| formula | symmetry | system | functional | density of states within about 0.4 eV of the Fermi energy [states/eV per atom] |
|---|---|---|---|---|
| UReB$_4$ | Cmmm | Nb substitutional on U, 1 in 4 | LDA | 0.651 |